Calculations on CuV2O6 [P-1] (start: r²SCAN) with DFT (r2SCAN) yield a band gap of the r2SCAN run from which G0W0 starts of 1.44 eV.
With DFT (r2SCAN), we obtain for Sr2Mn2O5 [Pbam] (start: r²SCAN) a band gap of the r2SCAN run from which G0W0 starts of 1.65 eV.